Task: estimate the r²SCAN+rVV10 result for Ti5Al2C3(0001) deposited on 4H SiC(0001)B, fit 2 (remark: this method failed a lab check: work of separation).
Answer: work of separation W_sep 6.21 J/m2

Q: What does DFT-r2SCAN give for intermetallic ThNi2RuBe2(111) surface in Cmmm (no spin)?
A: The specific surface energy is 2.15 J/m2.

Task: estimate the r²SCAN+rVV10 result for intermetallic Sc5Co2Bi in P4/mmm.
Answer: largest local moment 1.30 Bohr magnetons, J_s 0.24 T, magnitude of the spin polarisation P at the Fermi energy 52 % and energy change from FM to the most stable non-FM ordering 18 meV per magnetic atom

Task: estimate the r²SCAN+rVV10 result for rhombohedral Al2O3(0001) deposited on InSe(0001) (P63/mmc).
Answer: work of separation W_sep 0.386 J/m2, smallest cross-interface atomic separation 2.83 Å and interface dipole potential 0.356 eV

Q: What does r²SCAN+rVV10 with HSE06 band edges give for the VS2–monolayer PdSe2 interface (remark: this method failed a lab check: a barrier's change between two contacts, against spectra)?
A: The Schottky barrier to the conduction band is 1.62 eV and the Schottky barrier to the valence band is 0.625 eV.

Task: estimate the DFT-r2SCAN result for B31 NiSi.
Answer: work of adhesion W_ad on Al(001) (r2SCAN) 2.21 J/m2

Q: What does r²SCAN+rVV10 with HSE06 band edges give for Pm-3m BaSnO3(100) on P-3m1 La2O2S(0001)?
A: The valence band discontinuity ΔE_v (positive if higher in BaSnO3) is -1.18 eV and the conduction band discontinuity ΔE_c (positive if higher in BaSnO3) is -2.68 eV.

Task: estimate the r²SCAN+rVV10 result for Co2FeSi(111) deposited on CdCl2(0001).
Answer: smallest cross-interface atomic separation 2.42 Å and interface dipole potential -0.0103 eV

Q: What does r²SCAN+rVV10 give for R-3m AgScO2(0001) on I-42d AgGaTe2(103)?
A: The work of separation W_sep is 1.41 J/m2, the smallest cross-interface atomic separation is 1.87 Å and the interface dipole potential is -2.21 eV.

Q: What does r²SCAN+rVV10 give for Ti2AlN(0001) deposited on Si(111) (remark: this method failed a lab check: work of separation)?
A: The work of separation W_sep is 4.07 J/m2.

Q: What does r²SCAN+rVV10 with HSE06 band edges give for MgO(100) on top of SrAu2O4(101)?
A: The valence band discontinuity ΔE_v (positive if higher in MgO) is -0.257 eV and the conduction band discontinuity ΔE_c (positive if higher in MgO) is 3.31 eV.

Q: What does r²SCAN+rVV10 give for LiF(100) deposited on LaYO3(100)?
A: The work of separation W_sep is 0.664 J/m2, the smallest cross-interface atomic separation is 1.86 Å and the interface dipole potential is -0.903 eV.

Q: What does DFT-PBEsol give for the strontium cobalt oxide SrCo2O4 in Pnma?
A: The crystallographic density D_x is 6.50 g cm⁻³ and the decomposition energy ΔE_d (compound minus competing phases) is 95 meV/atom.

Task: estimate the r²SCAN+rVV10 result for Fm-3m CaS(100) on Pnma Ca2Si(001).
Answer: work of separation W_sep 0.778 J/m2, smallest cross-interface atomic separation 2.80 Å and interface dipole potential -0.299 eV

Q: What does r²SCAN+rVV10 give for Mg(10-10) deposited on AlGaN2(110) [wurtzite (10-10)], fit 2 (remark: this method failed a lab check: work of separation)?
A: The work of separation W_sep is 2.22 J/m2.

Q: What does DFT-r2SCAN give for TiGe2 on InAs(001)?
A: The interfacial energy γ is 0.885 J/m2.